Computed values

Compound  Space group  System  Theory  Remark  ΔEf [eV atom⁻¹]
Ta2Co  I4/mcm  -  r2SCAN+rVV10  -  -0.2
TiAu8  I4/mmm  -  SevenNet-0 (machine-learned potential)  -  -0.2
KLiTa2O6  R3  -  LDA  -  -3.1
PtPdNi2Si2Ge2  Pm  -  r2SCAN  -  -0.4
AuInTe2  P21  -  PBEsol  -  -0.1
TaSeS  Cm  -  HSE06+D3(BJ)  -  -1.1
RaPtBr5Cl  Cm  -  PET-MAD-S 1.6 (machine-learned potential)  -  -1.3
In5N2AsSb2  Cm  -  PET-MAD-S 1.6 (machine-learned potential)  -  0.0
Cd2MgO3  Cmc21  -  revTPSS  doubtful: it includes the strain energy of another functional's geometry  -1.5
Sc4PtCu2Al  R-3m  -  r2SCAN  -  -0.6
NiAs-type IrSn  P63/mmc  -  PBEsol  -  -0.2
Sc2RuSn  P4/mmm  -  MACE-MPA-0 (machine-learned potential)  -  -0.6
Rb2ReCl6  Fm-3m  -  r2SCAN+D3(BJ)  not the ground state; doubtful: it includes the strain energy of another functional's geometry  -1.7
Ru6RhAl7  P4/mmm  -  BEEF-vdW  doubtful: it includes the strain energy of another functional's geometry  -0.7
Hf2ZrTaS8  C2/m  2D sheet, 1 layer  rev-vdW-DF2  doubtful: it includes the strain energy of another functional's geometry  -1.6
CdGa2HfO6  P-3m1  -  LDA  doubtful: it includes the strain energy of another functional's geometry  -2.5